- Bi2InSb3Te9 (space group #156), neutral interstitial antimony, 45-atom cell, μi = μi(pure element): r2SCAN+rVV10 (remark: doubtful: a label or description may not fit the structure that was computed) energy of formation 1.55 eV
- Cu2RhSe4 (space group #10), neutral nitrogen interstitial, 28 atoms/cell: DFT (PBEsol) electronic DOS in a window of about ±0.4 eV centered on the Fermi energy 0.364 states/eV per atom